Simulation summary

trigonal Al1 As3 In2 in P3m1, -1.2% axial strain in the [11$\bar{2}$0] direction by MACE-MPA-0 (machine-learned potential) → strain energy per atom 0.792 meV per atom, σ (uniaxial, tension positive) -0.776 GPa
monoclinic ordered Sn$_{0.4}$Ge$_{0.6}$ in Cm, +2.25% biaxial strain parallel to (001), zero out-of-plane strain by GFN1-xTB (tight binding) → strain energy per atom 12.43 meV per atom, mean in-plane stress σ$_{∥}$ (positive = tensile) 3.037 GPa
monoclinic Cd1 Hf1 O7 Si2 in C2, (100) in-plane biaxial strain of -1.6% by PET-OMat-S (machine-learned potential) → strain energy per atom 4.221 meV per atom, mean in-plane stress σ$_{∥}$ (positive = tensile) -3.404 GPa
2H-SiC in P6$_{3}$mc, (0001) in-plane biaxial strain of +1.5% by PBE+D3(BJ) → strain energy per atom 8.586 meV per atom, mean in-plane stress σ$_{∥}$ (positive = tensile) 8.671 GPa
SrMn2As2 in P-3m1, -2% biaxial strain in the (0001) plane by PET-OMat-S (machine-learned potential) (remark: not the ground state) → strain energy per atom 3.664 meV per atom, mean in-plane stress σ$_{∥}$ (positive = tensile) -1.479 GPa
rhombohedral O25 P6 Si5 in R$\bar{3}$, +3.6% biaxial strain parallel to (0001), zero out-of-plane strain by PET-OMat-S (machine-learned potential) → strain energy per atom 16.96 meV per atom, mean in-plane stress σ$_{∥}$ (positive = tensile) 6.193 GPa
trigonal ordered Cd$_{0.5}$Hg$_{0.5}$S in P3m1, -2% axial strain in the [0001] direction by PET-MAD-S 1.6 (machine-learned potential) → strain energy per atom 1.886 meV per atom, σ (uniaxial, tension positive) -1.131 GPa
trigonal Ga2 Ge2 Te5 in P$\bar{3}$m1, (0001) in-plane biaxial strain of +2.4% by rVV10 (remark: doubtful) → strain energy per atom 6.740 meV per atom
monoclinic Ag2 H2 O1 Se1 in Pm, +4.5% shear deformation between [010] and [100] by PBEsol → strain energy per atom 0.351 meV per atom, shearing stress 0.179 GPa
cubic Cu4 Sc1 Y3 in Im$\bar{3}$m, (001) in-plane biaxial strain of -3% by r²SCAN (remark: doubtful) → strain energy per atom 12.98 meV per atom
Sc5In2N7 in I4/mmm, -0.75% uniaxial strain along [001] by PET-OMat-S (machine-learned potential) → strain energy per atom 0.563 meV per atom, σ (uniaxial, tension positive) -1.957 GPa
CdHgZn2S4 in P3m1, +2% biaxial strain in the (0001) plane, other dimensions held by PET-MAD-S 1.6 (machine-learned potential) → strain energy per atom 7.551 meV per atom, mean in-plane stress σ$_{∥}$ (positive = tensile) 2.573 GPa
Sr2MgWO6 in I4/m, -3.6% biaxial strain in the (001) plane by SevenNet-0 (machine-learned potential) → strain energy per atom 21.88 meV per atom, mean in-plane stress σ$_{∥}$ (positive = tensile) -7.847 GPa
orthorhombic Ba3 O7 Ti2 in Fmm2, +2% biaxial strain parallel to (001), zero out-of-plane strain by rigid-ion Morse (force field) (remark: doubtful) → strain energy per atom 10.15 meV per atom, mean in-plane stress σ$_{∥}$ (positive = tensile) 5.392 GPa
trigonal Al5 Ga1 N6 in P31m, -3% axial strain in the [0001] direction by LDA → strain energy per atom 9.745 meV per atom, σ (uniaxial, tension positive) -9.714 GPa
trigonal Al2 As1 Ga1 Sb2 in P3m1, (0001) in-plane biaxial strain of -0.75% by SevenNet-0 (machine-learned potential) → strain energy per atom 0.851 meV per atom, mean in-plane stress σ$_{∥}$ (positive = tensile) -0.662 GPa